DFT results

NiPtSi(112) surface (Pnma), NSP calculation | r2SCAN | work function Φ 5.09 eV
Sc3RuC4 (Immm), (100) surface | r2SCAN | work function Φ 3.55 eV
Ni2RhGe3(131) surface (Cmmm), NSP calculation | r2SCAN | work function Φ 4.64 eV
Ta3S(001) surface (P4/nmm) | r2SCAN+rVV10 | work function Φ 4.00 eV
VRe4B3(213) surface (I4/mcm) | r2SCAN | work function Φ 4.77 eV
Cu9Ta8O24(11-2) surface (C2/m) | r2SCAN | work function Φ 4.49 eV
titanium monosilicide(001) surface (Cmcm) | r2SCAN | work function Φ 4.00 eV
Pt11Ge6(101) surface (C222) | r2SCAN | work function Φ 5.09 eV
Hf5Si3N(10-10) surface (P6_3/mcm) | r2SCAN | work function Φ 4.37 eV
AgMo2(PO4)3(100) surface (C2/c) | r2SCAN+rVV10 | work function Φ 5.84 eV
Rh3Al2(001) surface (I4/mmm) | r2SCAN | work function Φ 4.26 eV
MgTi6Ru7(21-34) surface (R-3) | r2SCAN | work function Φ 3.84 eV